DFT results

interstitial hydrogen in amorphous InGaZnO₄ quenched at 270 K/ps, mean over O[2Ga+1Zn] environments
functional: r2SCAN
remark: a learned potential made the glass; not checked against measurements
ΔE relative to the O-site average, q = +1: 0.00 eV

O-site vacancy in amorphous quaternary In–Ga–Zn–O, In:Ga:Zn = 3:2:1, mean over O[3In+1Zn] environments
functional: r2SCAN
remark: a learned potential made the glass; not checked against measurements
ΔE relative to the O-site average, q = +2: -0.08 eV

O-site vacancy in amorphous quaternary In–Ga–Zn–O, In:Ga:Zn = 2:1:2, mean over O[1In+2Ga] environments
functional: r2SCAN
remark: a learned potential made the glass; not checked against measurements
ΔE relative to the O-site average, q = +2: 0.05 eV

an O vacancy in amorphous In-Ga-Zn oxide (In:Ga:Zn = 2:1:3), mean over O sites bonded to 4 Zn
functional: r2SCAN
remark: a learned potential made the glass; not checked against measurements
ΔE relative to the O-site average, q = +2: -0.06 eV

H_i defect in amorphous In-Ga-Zn oxide, cation ratio In:Ga:Zn = 5:1:3, averaged over O sites coordinated by 4 In
functional: r2SCAN
remark: a learned potential made the glass; not checked against measurements
ΔE relative to the O-site average, q = +1: 0.08 eV

O-vacancy defect in an a-In-Ga-O film composition of In:Ga = 1:5 (atomic), mean over O[2In+1Ga] environments
functional: r2SCAN
remark: a learned potential made the glass; not checked against measurements
ΔE relative to the O-site average, q = +2: -0.04 eV

O-site vacancy in amorphous quaternary In–Ga–Zn–O, In:Ga:Zn = 2:1:1, mean over O[2In+2Zn] environments
functional: r2SCAN
remark: a learned potential made the glass; not checked against measurements
ΔE relative to the O-site average, q = +2: 0.03 eV

an O vacancy in amorphous Ga-Zn oxide (Ga:Zn = 2:1), mean over O sites bonded to 1 Ga + 2 Zn
functional: r2SCAN
remark: a learned potential made the glass; not checked against measurements
ΔE relative to the O-site average, q = +2: -0.21 eV

H_i in a-In-Zn-O (In:Zn = 1:3), averaged over O sites coordinated by 4 Zn
functional: r2SCAN
remark: a learned potential made the glass; not checked against measurements
ΔE relative to the O-site average, q = +1: -0.10 eV

O-site vacancy in amorphous quaternary In–Ga–Zn–O, In:Ga:Zn = 1:3:6, mean over O[2Ga+1Zn] environments
functional: r2SCAN
remark: a learned potential made the glass; not checked against measurements
ΔE relative to the O-site average, q = +2: 0.34 eV

O-site vacancy in amorphous quaternary In–Ga–Zn–O, In:Ga:Zn = 3:1:2, mean over O[2In+1Zn] environments
functional: r2SCAN
remark: a learned potential made the glass; not checked against measurements
ΔE relative to the O-site average, q = +2: -0.11 eV

interstitial H in amorphous In-Ga-Zn oxide (In:Ga:Zn = 1:3:2), mean over O sites bonded to 1 In + 2 Zn
functional: r2SCAN
remark: a learned potential made the glass; not checked against measurements
ΔE relative to the O-site average, q = +1: -0.47 eV

H_i defect in amorphous In-Ga-Zn oxide, cation ratio In:Ga:Zn = 2:2:1, mean over O[1In+2Ga] environments
functional: r2SCAN
remark: a learned potential made the glass; not checked against measurements
ΔE relative to the O-site average, q = +1: 0.07 eV

O-site vacancy in amorphous quaternary In–Ga–Zn–O, In:Ga:Zn = 1:4:1, mean over O[1In+2Ga] environments
functional: r2SCAN
remark: a learned potential made the glass; not checked against measurements
ΔE relative to the O-site average, q = +2: -0.05 eV

interstitial H in amorphous In-Ga-Zn oxide (In:Ga:Zn = 10:1:1), mean over O sites bonded to 2 In + 1 Ga + 1 Zn
functional: r2SCAN
remark: a learned potential made the glass; not checked against measurements
ΔE relative to the O-site average, q = +1: 0.21 eV

O-vacancy defect in an a-In-Zn-O film composition of In:Zn = 1:2 (atomic), mean over O[3In+1Zn] environments
functional: r2SCAN
remark: a learned potential made the glass; not checked against measurements
ΔE relative to the O-site average, q = +2: -0.05 eV

H_i defect in amorphous In-Ga-Zn oxide, cation ratio In:Ga:Zn = 1:2:1, mean over O[1In+2Ga] environments
functional: r2SCAN
remark: a learned potential made the glass; not checked against measurements
ΔE relative to the O-site average, q = +1: 0.01 eV

O-vacancy defect in an a-Ga-Zn-O film composition of Ga:Zn = 1:2 (atomic), averaged over O sites coordinated by 3 Ga
functional: r2SCAN
remark: a learned potential made the glass; not checked against measurements
ΔE relative to the O-site average, q = +2: 0.15 eV

O-site vacancy in amorphous quaternary In–Ga–Zn–O, In:Ga:Zn = 1:1:2, mean over O[1Ga+3Zn] environments
functional: r2SCAN
remark: a learned potential made the glass; not checked against measurements
ΔE relative to the O-site average, q = +2: 0.08 eV

H_i defect in amorphous In-Ga-Zn oxide, cation ratio In:Ga:Zn = 2:3:1, mean over O[2In+2Ga] environments
functional: r2SCAN
remark: a learned potential made the glass; not checked against measurements
ΔE relative to the O-site average, q = +1: 0.21 eV

O-site vacancy in amorphous quaternary In–Ga–Zn–O, In:Ga:Zn = 5:1:6, mean over O[1In+3Zn] environments
functional: r2SCAN
remark: a learned potential made the glass; not checked against measurements
ΔE relative to the O-site average, q = +2: -0.09 eV

interstitial H in amorphous Ga-Zn oxide (Ga:Zn = 1:5), mean over O sites bonded to 2 Ga + 1 Zn
functional: r2SCAN
remark: a learned potential made the glass; not checked against measurements
ΔE relative to the O-site average, q = +1: 0.21 eV

O-vacancy defect in an a-In-Zn-O film composition of In:Zn = 2:1 (atomic), mean over O[2In+2Zn] environments
functional: r2SCAN
remark: a learned potential made the glass; not checked against measurements
ΔE relative to the O-site average, q = +2: 0.03 eV

interstitial H in amorphous In-Zn oxide (In:Zn = 1:1), mean over O sites bonded to 3 In + 1 Zn
functional: r2SCAN
remark: a learned potential made the glass; not checked against measurements
ΔE relative to the O-site average, q = +1: 0.11 eV